{"formula": "hydroxylated m-HfO₂(1̄11) with terminal and bridging OH coverages of 2.3 and 2.3 nm⁻²", "case": "surface Hf atom (bonded to 6 O, and to Cl of the adsorbate; 1.9 Å below the adsorbate-free surface's top heavy atom; one of 2 alike) beside intact adsorbed PCl3, adsorbed at an areal density of 0.76/nm²", "xc": "r2SCAN on r2SCAN+rVV10 geometries", "remark": "at best metastable, as a reacted form is lower", "Bader charge of Hf (ground state) [e]": 2.63, "Bader charge of Hf (with the core hole, counting its charge) [e]": 2.76, "range of the initial-state Hf 4f7/2 shifts over the like atoms (highest less lowest) [eV]": 0.07}